First-principles data

| Formula | Symmetry | System | Method | Remark | Mean electronic relative permittivity | Long-wavelength refractive index (mean over directions) |
|---|---|---|---|---|---|---|
| magnesium cadmium selenide (Mg3CdSe4) | Cmmm, orthorhombic | in the unit cell of Mg3ZnSe4 | DFT (PBEsol) | doubtful | 7.645 | 2.765 |